Compound & Symmetry & System & Functional & Remark & Result \\
\hline
amorphous phase of In-Ga-Zn-O with 1:3:2 cation stoichiometry & - & O atom (neighbours Ga at 1.88 Å (which has 4 O), Zn at 1.99 Å (4 O), Zn at 2.08 Å (5 O), Zn at 2.20 Å (4 O); 2.79 Å from the defect) at an O vacancy (charge 0; the missing O was bonded to 2 In and 2 Zn; nearest metals Zn at 1.4 Å, In at 1.8 Å, Zn at 2.3 Å, In at 3.1 Å and Zn at 3.2 Å), 1 eV broadening, energies calibrated against the measured ZnO peak & LAK with a full core hole on r2SCAN geometries & such values missed their lab check; a learned potential made the glass & oxygen K-edge absorption peak energy (5th of 5 peaks) 547.4 eV \\
WF6 adsorbed on α-cristobalite SiO2(101) with 4.9 Si-H per nm² & - & coverage 0.61 per nm², intact & HSE06-D3//r2SCAN+rVV10 & not checked against measurements & adsorbate binding energy Eb (more negative = stronger binding) -0.33 eV \\
zinc-blende GaP & F-43m & Mg on Ga's site next to interstitial H, charge -1, spin 1/2, about Cs symmetry, nucleus: P with 4 Ga at 2.35 to 2.37 Å, 2.37 Å from the atom with the most spin & PBEsol on HSE06 geometries & this charge is never the stable one & net spin within the atom's Voronoi cell 0.062 electrons \\
the reaction Ru(acac)2(CO)2* → Ru(CH3C(O)CHC(CH2)O)(acac)(CO)2* + H* on Ru(0001) precovered with 13.2 Al per nm² & - & 1.59 nm² cell, acac: acetylacetonate & harmonic transition-state theory on optB88-vdW//rev-vdW-DF2 & the same calculation in rev-vdW-DF2 missed its lab check on clean surfaces' barriers; the surface itself rearranges; the search may have missed a lower arrangement of the layer; may be too fast, as any rise to the separated fragments isn't counted & log10 k_fwd (s⁻¹) at 200 °C -0.6; log10 k_fwd (s⁻¹) at 300 °C 1.9; log10 k_fwd (s⁻¹) at 400 °C 3.6; log10 of the reaction probability per incident gas molecule at 300 °C 0.0 \\
interstitial H in amorphous In-Nb oxide (In:Nb = 5:1) & - & - & DD-PBE0 & a learned potential made the glass; leaves out levels buried in the valence band & site-to-site standard deviation of the filled Kohn-Sham H level, q = -1 0.12 eV \\
complex formation equilibrium C3H4N2 + [Co(C3H4N2)2(H2O)4]²⁺ ⇌ [Co(C3H4N2)3(H2O)3]²⁺ + H2O in aqueous medium & - & ligand, in any protonation state: imidazole & PBE0-D3(BJ)/SMD//B3LYP-D4 with no outer waters & the same calculation in ωB97M-V/SMD missed its lab check; the method's mean absolute error on like measurements is 10.0 log units & log10 of the stability constant at 25 °C 1.9 \\
hydrogen-passivated Si(100)-2×1 surface with one H bonded to each dimer Si atom & - & reaction Si-H* + Al(acac)3 → Si-Al(acac)2* + Hacac (ligand exchange on a hydrogen-ended surface), cell area 1.18 nm² & HSE06-D3(BJ)//r2SCAN+rVV10 & crowded by its periodic images; its k-points omit Γ, so the gap may be too wide & computed thin-slab band gap including surface states at the transition state 2.09 eV \\
a-HfO2, initially bare, with O swapped for 2 Cl at 0.8 nm⁻² & - & recoil ejection of Hf from the surface, Hf given momentum along the outward surface normal, 5 Hf-O and 1 Hf-Cl bonds to the rest of the surface, Δz = 1.50 Å below the highest atom, 1.19 nm² cell, 0 K & r2SCAN molecular dynamics & not checked against measurements; a learned potential made the glass & estimated outward kinetic energy of the ejected HfClO2 after a recoil of 18.69 eV 0.09 eV; estimated outward kinetic energy of the ejected HfClO2 after a recoil of 20.29 eV 2.10 eV; estimated outward kinetic energy of the ejected HfClO2 after a recoil of 33.82 eV 14.71 eV \\